We ran HISS on Sn substituting for Si (SnSi) in cubic cobalt iron silicide (Co₂FeSi) in Fm3̄m, No. 225 (1 out of 8) and found that its average DOS within approximately ±0.4 eV of the Fermi level is 0.108 states/eV per atom, its DOS spin polarization near EF is 96.49 %, its total spin magnetic moment of the cell is 48 μB and its maximum atom-resolved spin moment is 3.389 μB. When orthorhombic Ba-Zn-In compound BaZnIn₄ in Cmcm, No. 63 is calculated with HSE (remark: doubtful), the average DOS within approximately ±0.4 eV of the Fermi level is 0.318 states/eV per atom. When Al substituting for Zn (AlZn) in monoclinic Pd₇ZnSb₂As₂ in C2/m, No. 12 (1 out of 4) is calculated with HSE12s, the average DOS within approximately ±0.4 eV of the Fermi level is 0.323 states/eV per atom. We ran r²SCAN+rVV10 on Ti substituting for Co in CsCl-type CoSi in Pm-3m (6.25% Ti) (remark: doubtful) and found that its average DOS within approximately ±0.4 eV of the Fermi level is 0.316 states/eV per atom, its DOS spin polarization near EF is -8.43 %, its total spin magnetic moment of the cell is 11.08 μB and its maximum atom-resolved spin moment is 0.949 μB.